Simulation summary

r²SCAN+rVV10 run on Sn₃(P₂O₇)₂ (P-1) finished: nearest-neighbour bond length d(P–O) = 1.49 Å, nearest-neighbour bond length d(Sn–O) = 2.00 Å
r²SCAN with HSE06 band edges run on Ba₂Si₅N₈ (Pmn2₁), Ni_Si center, Wyckoff 4b, (x, y, z) = (0.25, 0.66, 0.19) (remark: further charges may be stable) finished: no. of unpaired e⁻ (charge -1) = 3, no. of unpaired e⁻ (charge -2) = 2, no. of unpaired e⁻ (charge -3) = 1
DFT (r2SCAN) run on RhSbS (P2₁3) finished: computed E_g (direct) = 1.39 eV, computed band gap with SOC = 1.04 eV
DFT (r2SCAN) run on Sr₃Cu₂Sc₂O₅S₂ (I4/mmm), (103) surface, terminated by a half layer of Sr over S finished: unoccupied surface-state depth (E_c − E_ss) = 0.26 eV, half the trace of the surface stress tensor (tensile positive) = 1.1 N/m
DD-RSH-CAM run on MgAl2S4 (Pnma), interstitial H finished: ε(1+/1−) − E_v = 2.79 eV, E_c − ε(1+/1−) = 1.94 eV
DFT (r2SCAN) run on Zr3Ga2 (P4/mbm), (110) surface, ending in Zr over 2 Zr and, on the other side, ending in Ga over Zr2Ga2 finished: surface energy γ̄ (mean of top and bottom surfaces) = 2.05 J/m2, average isotropic surface stress (positive = tensile) = 1.4 N/m
hybrid DFT (HSE06) run on Na2LiAlF6 (P21/c), (010) surface, ending in F over F, from the bulk band edges finished: E_vac − E_VBM = 10.9 eV
DFT (r2SCAN) run on monoclinic hafnium(IV) oxide, Y_Hf–S_O center (remark: the host may rearrange around S_O–Y_Hf(+5); S_O–Y_Hf(+5) may not be converged; a level of S_O–Y_Hf may be missing) finished: ε(5+/3+) − E_v = 0.48 eV
r²SCAN+rVV10 with HSE06 band edges run on Cd3Te2Se (Cc), Se on Cd's site, site 4a at 0.0 0.24 0.52 (remark: further charges may be stable) finished: zero-phonon line for electron capture in charge state +1 = 1.21 eV, E_rel (e⁻ capture at q = +1) = 0.50 eV, average phonon energy for electron capture in charge state +1 = 15 meV, S (Huang–Rhys, lower bound) for e⁻ capture at q = +1 = 33.4, classical electron capture barrier for charge state +1 = 0.26 eV, peak photon energy emitted if electron capture by the +1 charge state is radiative = 0.72 eV
hybrid DFT (HSE06) run on Ba2TeSe2 (I4/mmm), F on Se's site (remark: further charges may be stable) finished: ε(1+/1−) − E_v = 0.88 eV, E_c − ε(1+/1−) = 1.09 eV
RPA+ on r²SCAN's orbitals run on zirconium(IV) oxide (ZrO₂), diffusion of interstitial N, tetragonal, triply positive (remark: The lowest form's or the saddle's largest moves, in the smaller cell and then in HSE06, add up to over 0.8 Å, so HSE06's value is less sure; this method missed its lab check) finished: migration barrier in all three dimensions = 0.92 eV
DFT (r2SCAN) run on beta-Li2TiO3 (C2/c), (001) surface, ending in half a plane of Li over 3 O finished: displacement of surface lithium atoms away from the middle of the slab = -0.43 Å